When an O atom (bonded to C and Ti, and to 2 Mo of the surface) of intact adsorbed Ti(OiPr)4 on uncovered (110) face of molybdenum (adsorbed at a surface density of 0.65 × 10¹⁴ per cm²) is calculated with r2SCAN+rVV10, the O-C bond distance is 1.46 Å, the O-Ti bond distance is 2.02 Å, the shortest O–Mo bond length to the surface is 2.25 Å, the longest O–Mo bond length to the surface is 2.39 Å and the z coordinate relative to the highest non-hydrogen atom of the slab without adsorbate is 1.9 Å.
We ran r2SCAN+rVV10 on an O atom (bonded to C and Nb; accepting 2 H bonds from O; one of 5 alike) of intact adsorbed Nb(OEt)5 on surface-hydroxylated (0001) α-Al2O3 (areal density of bridging OH = 15.3 nm⁻²) (adsorbed at a surface density of 0.73 × 10¹⁴ per cm²) and found that its O-C bond distance is 1.42 Å, its O-Nb bond distance is 1.98 Å, its minimum H-to-acceptor distance in H-bonds accepted from oxygen donors is 1.74 Å and its z coordinate relative to the highest non-hydrogen atom of the slab without adsorbate is 2.3 Å.
When an O atom (in C5H7O2; bonded to C, and to 3 La of the surface) of reacted acetylacetone (enol) (split into C5H7O2 (on La) and H (on O)) on pristine hexagonal La2O3(0001) (adsorbed at a surface density of 0.83 × 10¹⁴ per cm²) is calculated with r2SCAN+rVV10 (remark: other products may be lower), the O-C bond distance is 1.27 Å, the shortest O–La bond length to the surface is 2.59 Å, the longest O–La bond length to the surface is 2.99 Å and the z coordinate relative to the highest non-hydrogen atom of the slab without adsorbate is 1.2 Å.
We ran r2SCAN+rVV10 on an O atom (in C2H7O3Si; bonded to C and Si) of the adsorbed product of the step O-Si(OMe)3* + H2O → O-Si(OH)(OMe)2* + MeOH (earlier: Si(OMe)4 binds at O-H and loses OMe as MeOH) on amorphous SiO2 with 4.1 OH per nm² (coverage 0.69 per nm²) (remark: one small patch, and a learned potential made the glass; the surface is metastable, as it has a lower form; the product may have lower forms) and found that its O-C bond distance is 1.42 Å, its O-Si bond distance is 1.61 Å and its z coordinate relative to the highest non-hydrogen atom of the slab without adsorbate is 1.9 Å.
When an O atom (in C4O4W; bonded to C; one of 4 alike) of the adsorbed product of the step W(CO)5* → W(CO)4* + CO* (earlier: W(CO)6 dissociates at its bond to CO) on uncovered (111) face of platinum (adsorbed at a surface density of 0.94 × 10¹⁴ per cm²) is calculated with r2SCAN+rVV10 (remark: the program warned about the relaxation's electronic state; the product may have lower forms), the O-C bond distance is 1.15 Å and the z coordinate relative to the highest non-hydrogen atom of the slab without adsorbate is 3.0 Å.
We ran r2SCAN+rVV10 on an O atom (in C5H7O2; bonded to C, and to 2 Zn of the surface) of reacted acetylacetone (enol) (split into C5H7O2 (on Zn) and H (on O)) on fluorinated wurtzite ZnO(10-10) with 11.9 F per nm² (adsorbed at a surface density of 0.75 × 10¹⁴ per cm²) (remark: the surface is metastable, as it has a lower form; other products may be lower) and found that its O-C bond distance is 1.29 Å, its shortest O–Zn bond length to the surface is 2.08 Å, its longest O–Zn bond length to the surface is 2.13 Å and its z coordinate relative to the highest non-hydrogen atom of the slab without adsorbate is -0.7 Å.